Calculated properties

cyclo-C(CH₃)CH(O)CHCCH_ads at the Ir(100) surface; rev-vdW-DF2; nearest surface Ir distance from adsorbate C: 2.07 Å; nearest surface Ir distance from adsorbate O: 2.13 Å; longest C-C bond length in the adsorbate: 1.55 Å; C–O bond distance in the adsorbate: 1.48 Å